Calculated properties

Crystal; Space group; Functional; Remark; E_mix (ref. Pd₄Al₃Ge and Pt₄Al₃Ge, both R3) [meV per atom]
rhombohedral Al₃PtPd₃Ge; R3; PW91; doubtful: it includes the strain energy of another functional's geometry; -14.01